First-principles data

Within WC, Pt5Pd3Ge4Si4 (space group Cm, No. 8) (remark: doubtful: it includes the strain energy of another functional's geometry) is found to have a formation energy from the elements of -0.59 eV per atom.
A sheet of ZrSnSe4 (space group C2/m) (1 layer) was studied in vdW-DF-cx (remark: doubtful: it includes the strain energy of another functional's geometry), where its formation energy from the elements equals -0.72 eV per atom.